Crystal	Space group	System	Functional	Remark	Result
Pd<sub>2</sub>AsTe	P-6m2, No. 187	-	r2SCAN	-	resistivity times mean free path, ρλ (in the basal plane) 11.63 10⁻¹⁶ Ω m²; resistivity times mean free path, ρλ (along c) 9.807 10⁻¹⁶ Ω m²
Mg<sub>2</sub>HgZnTe<sub>4</sub>	P3m1, No. 156	-	HSE06	-	calculated band gap 1.5 eV
ScTiMn<sub>4</sub>	F-43m, No. 216	(111) in-plane biaxial strain of -2%	r2SCAN	doubtful	calculated band gap 0.0 eV
CsNa<sub>2</sub>Sb	R3m, No. 160	-	MACE-MPA-0 (machine-learned potential)	-	shear modulus (Hill average) 7.39 GPa; Young's modulus (Hill average) 18.05 GPa; elastic constant C11 33.46 GPa; elastic constant C12 10.02 GPa; elastic constant C13 -0.46 GPa; elastic constant C33 19.46 GPa
BaY	P-6m2	-	GAM	-	volume 44 Å³ per atom
HgZnS<sub>2</sub>	Pmn2<sub>1</sub>, No. 31	-	LDA	-	mean electron effective mass 0.08 electron masses
NiCr<sub>2</sub>SnO<sub>6</sub>	R3, No. 146	-	HSE06	-	net magnetic moment 0.4 μB per atom
WS3	P6/mmm	-	r2SCAN	-	formation energy -0.1 eV per atom
CuSi	Immm, No. 71	under 2.5 GPa	HSE06	-	density of states within about 0.2 eV of the Fermi level 0.192 states/eV per atom; mean Fermi velocity 10.03 10⁵ m/s
SrZrAs<sub>2</sub>O<sub>8</sub>	C2/m, No. 12	-	HSE06+BSE	-	binding energy of the lowest direct exciton 0.882 eV; energy of the lowest bright exciton 4.606 eV; refractive index at 589 nm with excitons 1.875
Fr2Rb6Te3Se	Fmm2	-	HSE06	-	mean electron effective mass 0.31 electron masses
calcium hexafluorotitanate (CaTiF<sub>6</sub>)	Fm-3m, No. 225	-	r²SCAN+D3(BJ)	without LO-TO splitting	highest zone-center phonon frequency 659 cm⁻¹